First-principles data

formula; case; theory; remark; result
metathesis reaction SiH₂I₂ + SiH₂Cl₂ → SiHClI₂ + SiH₃Cl in the gas phase; -; PBE0-D3(BJ)//ωB97X-D3(BJ); not checked against measurements; enthalpy of reaction at 298 K 5.7 kJ/mol
4H-SiC with SiO₂ films on its polar faces; "Si atom (bonded to 1 N at 1.67 Å and 3 C at 1.89 to 1.90 Å; bonded to the added N; 5.7 Å into the 4H-SiC from the interface at the Si face (0001) of 4H-SiC) at a C vacancy with 3 N in place of 3 Si beside it (charge -3; 3.8 Å into the 4H-SiC from the interface at the Si face (0001) of 4H-SiC) in a stack"; HSE06 ΔSCF; "atoms' shifts narrowly missed their lab check; one small model of the interface; includes a wider rearrangement of the stack; atoms move off their sites; the frozen core made Si's shifts 12% too large in test molecules"; defect-induced shift in the Si 2p binding energy of the same atom -0.96 eV